crystal; case; functional; remark; result
elemental silicon (Si); Fe interstitial defect, neutral defect with 2 unpaired electrons; PBEsol (partly with r2SCAN force constants) + T-matrix and Boltzmann transport; "the same calculation in r2SCAN missed its lab check; leaves out scattering by the defect's spin or reorientation; from a small supercell, whose images affect the defect strongly"; "critical defect density n_c for a 10% loss of lattice thermal conductivity (LTC) at 300 K 9.1e+18 cm^-3; critical defect density n_c for a 50% loss of lattice thermal conductivity (LTC) at 300 K 1.8e+20 cm^-3"
non-crystalline In–Ga–Zn oxide with [In]:[Ga]:[Zn] = 2:1:3; "Zn atom (neighbours O at 1.90, 1.92 and 1.94 Å; nearest metal In at 2.64 Å; 3.81 Å from the defect) at an O vacancy (charge +1; the missing O was bonded to 3 In and 1 Zn; nearest metals In at 2.3 Å, In at 2.4 Å, Zn at 2.5 Å, In at 2.8 Å and Ga at 3.0 Å)"; LAK on r2SCAN geometries; "a learned potential made the glass; this form is never the stable one in HSE06"; "s-channel spin population in the atom's projector augmented-wave sphere 0.005 electrons; p component of the local spin magnetization in the PAW sphere 0.035 electrons; spin-up minus spin-down d occupation in the atom's PAW sphere 0.033 electrons"
silyl-transfer reaction WCl5 + SiHCl3 → W(SiCl3)Cl4 + HCl in the gas phase; -; transition-state theory with Eckart tunneling on r2SCAN-D4//ωB97X-D3(BJ) (ωB97X-V for some structures); "not checked against measurements; strong spin-orbit coupling is left out"; "log10(k_∞/cm³ molecule⁻¹ s⁻¹) at 100 °C -30.6; log10(k_∞/cm³ molecule⁻¹ s⁻¹) at 200 °C -27.2; log10(k_∞/cm³ molecule⁻¹ s⁻¹) at 300 °C -25.0; log10(k_∞/cm³ molecule⁻¹ s⁻¹) at 400 °C -23.3"
gas-phase dissociative electron attachment e⁻ + ZrMeF2 → ZrMeF⁻ + F; -; B2GP-PLYP-D3(BJ)//ωB97X-D3(BJ); "not checked against measurements; spin-contaminated"; thermodynamic energy threshold E_thr at 0 K 6.18 eV